First-principles data

Crystal & Symmetry & Method & Result \\
\hline
Y$_4$N$_2$Se$_2$S & C2/m & DFT (r2SCAN) & rms displacement at 298 K (Y, a) 0.077 Å; rms displacement at 298 K (Y, b) 0.071 Å; rms displacement at 298 K (Y, c) 0.075 Å; rms displacement at 298 K (N, a) 0.087 Å; rms displacement at 298 K (N, b) 0.077 Å; rms displacement at 298 K (N, c) 0.082 Å \\
LaRh3 & R-3m & DFT (r2SCAN) & rms displacement at 298 K (La, c) 0.092 Å; rms displacement at 298 K (La, perpendicular to c) 0.099 Å; rms displacement at 298 K (Rh, c) 0.091 Å; rms displacement at 298 K (Rh, perpendicular to c) 0.100 Å \\
potassium dimolybdate (K$_2$Mo$_2$O$_7$) & P$\bar{1}$ & DFT (r2SCAN) & rms displacement at 298 K (K, a) 0.153 Å; rms displacement at 298 K (K, b) 0.154 Å; rms displacement at 298 K (K, c) 0.153 Å; rms displacement at 298 K (Mo, a) 0.111 Å; rms displacement at 298 K (Mo, b) 0.098 Å; rms displacement at 298 K (Mo, c) 0.114 Å \\
PbC$_4$NH$_5$S$_2$ & P$\bar{1}$ & r²SCAN+rVV10 & rms displacement at 298 K (N, a) 0.184 Å; rms displacement at 298 K (N, b) 0.174 Å; rms displacement at 298 K (N, c) 0.166 Å; rms displacement at 298 K (H, a) 0.223 Å; rms displacement at 298 K (H, b) 0.212 Å; rms displacement at 298 K (H, c) 0.207 Å \\
Gd$_2$ZnTiO$_6$ & P2$_1$/c & DFT (r2SCAN) & rms displacement at 298 K (Ti, a) 0.065 Å; rms displacement at 298 K (Ti, b) 0.067 Å; rms displacement at 298 K (Ti, c) 0.065 Å; rms displacement at 298 K (O, a) 0.079 Å; rms displacement at 298 K (O, b) 0.077 Å; rms displacement at 298 K (O, c) 0.080 Å \\
Ca$_2$VN$_3$ & C2/c & DFT (r2SCAN) & rms displacement at 298 K (Ca, a) 0.103 Å; rms displacement at 298 K (Ca, b) 0.077 Å; rms displacement at 298 K (Ca, c) 0.078 Å; rms displacement at 298 K (V, a) 0.064 Å; rms displacement at 298 K (V, b) 0.063 Å; rms displacement at 298 K (V, c) 0.061 Å \\
NaHgPO$_4$ & Cmcm & DFT (r2SCAN) & rms displacement at 298 K (Na, a) 0.109 Å; rms displacement at 298 K (Na, b) 0.121 Å; rms displacement at 298 K (Na, c) 0.107 Å; rms displacement at 298 K (Hg, a) 0.126 Å; rms displacement at 298 K (Hg, b) 0.105 Å; rms displacement at 298 K (Hg, c) 0.087 Å \\
Mg$_2$SeS & P$\bar{4}$m2 & DFT (r2SCAN) & rms displacement at 298 K (Mg, c) 0.118 Å; rms displacement at 298 K (Mg, perpendicular to c) 0.117 Å; rms displacement at 298 K (Se, c) 0.111 Å; rms displacement at 298 K (Se, perpendicular to c) 0.110 Å; rms displacement at 298 K (S, c) 0.111 Å; rms displacement at 298 K (S, perpendicular to c) 0.109 Å \\
SrHfWO6 & P-31c & DFT (r2SCAN) & rms displacement at 298 K (O, c) 0.097 Å; rms displacement at 298 K (O, perpendicular to c) 0.096 Å \\
Zr$_3$GaO & Cmcm & DFT (r2SCAN) & rms displacement at 298 K (O, a) 0.074 Å; rms displacement at 298 K (O, b) 0.072 Å; rms displacement at 298 K (O, c) 0.072 Å \\
Ba$_2$LaO$_3$ & Immm & DFT (r2SCAN) & rms displacement at 298 K (O, a) 0.097 Å; rms displacement at 298 K (O, b) 0.122 Å; rms displacement at 298 K (O, c) 0.099 Å \\
Ca$_2$Mg$_2$GeSi & P4mm & DFT (r2SCAN) & rms displacement at 298 K (Ca, c) 0.100 Å; rms displacement at 298 K (Ca, perpendicular to c) 0.111 Å; rms displacement at 298 K (Mg, c) 0.102 Å; rms displacement at 298 K (Mg, perpendicular to c) 0.093 Å; rms displacement at 298 K (Ge, c) 0.092 Å; rms displacement at 298 K (Ge, perpendicular to c) 0.092 Å \\
orthorhombic LaFeO3 & Pnma & r²SCAN+U & rms displacement at 298 K (La, a) 0.076 Å; rms displacement at 298 K (La, b) 0.071 Å; rms displacement at 298 K (La, c) 0.072 Å; rms displacement at 298 K (Fe, a) 0.063 Å; rms displacement at 298 K (Fe, b) 0.062 Å; rms displacement at 298 K (Fe, c) 0.062 Å \\
PdSe2 & P21/c & r²SCAN+rVV10 & rms displacement at 298 K (Pd, a) 0.151 Å; rms displacement at 298 K (Pd, b) 0.083 Å; rms displacement at 298 K (Pd, c) 0.082 Å; rms displacement at 298 K (Se, a) 0.134 Å; rms displacement at 298 K (Se, b) 0.095 Å; rms displacement at 298 K (Se, c) 0.090 Å \\
M-type gadolinium tantalate & - & DFT (r2SCAN) & rms displacement at 298 K (Gd, a) 0.064 Å; rms displacement at 298 K (Gd, b) 0.063 Å; rms displacement at 298 K (Gd, c) 0.066 Å; rms displacement at 298 K (Ta, a) 0.059 Å; rms displacement at 298 K (Ta, b) 0.063 Å; rms displacement at 298 K (Ta, c) 0.054 Å \\
Li$_2$CeBr$_6$ & P$\bar{3}$1m & r²SCAN+rVV10 & rms displacement at 298 K (Li, c) 0.236 Å; rms displacement at 298 K (Li, perpendicular to c) 0.183 Å; rms displacement at 298 K (Ce, c) 0.155 Å; rms displacement at 298 K (Ce, perpendicular to c) 0.121 Å; rms displacement at 298 K (Br, c) 0.157 Å; rms displacement at 298 K (Br, perpendicular to c) 0.154 Å \\
MgCrF$_4$ & C2/c & r²SCAN+U & rms displacement at 298 K (Mg, a) 0.079 Å; rms displacement at 298 K (Mg, b) 0.105 Å; rms displacement at 298 K (Mg, c) 0.080 Å; rms displacement at 298 K (Cr, a) 0.081 Å; rms displacement at 298 K (Cr, b) 0.113 Å; rms displacement at 298 K (Cr, c) 0.084 Å \\
Bi2W3O10(TeO3)2 & C2/c & DFT (r2SCAN) & rms displacement at 298 K (Te, a) 0.088 Å; rms displacement at 298 K (Te, b) 0.095 Å; rms displacement at 298 K (Te, c) 0.083 Å; rms displacement at 298 K (O, a) 0.100 Å; rms displacement at 298 K (O, b) 0.104 Å; rms displacement at 298 K (O, c) 0.100 Å \\
YAuAl & Pnma & DFT (r2SCAN) & rms displacement at 298 K (Y, a) 0.079 Å; rms displacement at 298 K (Y, b) 0.087 Å; rms displacement at 298 K (Y, c) 0.085 Å; rms displacement at 298 K (Au, a) 0.089 Å; rms displacement at 298 K (Au, b) 0.076 Å; rms displacement at 298 K (Au, c) 0.082 Å \\
Al$_8$C$_3$N$_4$ & R$\bar{3}$m & DFT (r2SCAN) & rms displacement at 298 K (Al, c) 0.059 Å; rms displacement at 298 K (Al, perpendicular to c) 0.061 Å; rms displacement at 298 K (C, c) 0.063 Å; rms displacement at 298 K (C, perpendicular to c) 0.060 Å; rms displacement at 298 K (N, c) 0.058 Å; rms displacement at 298 K (N, perpendicular to c) 0.063 Å \\
Cs2CoO3 & Cmce & r²SCAN+U & rms displacement at 298 K (Cs, a) 0.126 Å; rms displacement at 298 K (Cs, b) 0.148 Å; rms displacement at 298 K (Cs, c) 0.150 Å; rms displacement at 298 K (Co, a) 0.086 Å; rms displacement at 298 K (Co, b) 0.114 Å; rms displacement at 298 K (Co, c) 0.100 Å \\
BaY$_2$Te$_4$ & Pnma & r²SCAN+rVV10 & rms displacement at 298 K (Ba, a) 0.117 Å; rms displacement at 298 K (Ba, b) 0.101 Å; rms displacement at 298 K (Ba, c) 0.114 Å; rms displacement at 298 K (Y, a) 0.107 Å; rms displacement at 298 K (Y, b) 0.098 Å; rms displacement at 298 K (Y, c) 0.101 Å \\
α-beryllium hydride & - & DFT (r2SCAN) & rms displacement at 298 K (Be, a) 0.114 Å; rms displacement at 298 K (Be, b) 0.106 Å; rms displacement at 298 K (Be, c) 0.106 Å; rms displacement at 298 K (H, a) 0.155 Å; rms displacement at 298 K (H, b) 0.175 Å; rms displacement at 298 K (H, c) 0.180 Å \\
Li$_3$AlMo$_2$O$_6$(AsO$_4$)$_2$ & P$\bar{1}$ & DFT (r2SCAN) & rms displacement at 298 K (Li, a) 0.135 Å; rms displacement at 298 K (Li, b) 0.136 Å; rms displacement at 298 K (Li, c) 0.210 Å; rms displacement at 298 K (Al, a) 0.067 Å; rms displacement at 298 K (Al, b) 0.074 Å; rms displacement at 298 K (Al, c) 0.070 Å \\